Simulation summary

| Formula | System | Functional | Remark | C_Q (e²qQ/h) of ¹⁷O [MHz] |
|---|---|---|---|---|
| amorphous InGaZnO4 | O atom (bonded to 3 In and 1 Ga; 3.80 Å from the defect) at an O vacancy (charge 0; the missing O was bonded to 1 In, 1 Ga and 1 Zn; nearest metals Ga at 1.8 Å, In at 2.1 Å, Zn at 2.4 Å, Ga at 2.8 Å and Ga at 3.2 Å) | LAK on r2SCAN geometries | such values missed their lab check; a learned potential made the glass; it may ionize in a larger cell | 1.88 |